First-principles data

RPBE run on Mn diffusion along the (10-11)[1-210] symmetric tilt grain boundary in hcp Ru (remark: the same calculation in r2SCAN missed its lab check) finished: segregation energy from its most stable site in bulk Ru (negative if bound) = -0.25 eV